DFT results

HgZnAs₄ (P1) was studied in r²SCAN+rVV10, where its bulk modulus equals 56 GPa.
MnSn₂O₆ (P4₂/mnm) was studied in r²SCAN+U, where its bulk modulus equals 216 GPa.
Mo9O26 (P2/c) was studied in r²SCAN+U, where its bulk modulus equals 99 GPa.
Within r²SCAN+rVV10, galena (PbS) (Fm-3m) is found to have a bulk modulus of 61 GPa. Experiment gives PbS (Fm-3m) a bulk modulus of 62 GPa (cubic, 293 K, polycrystal average from single-crystal data).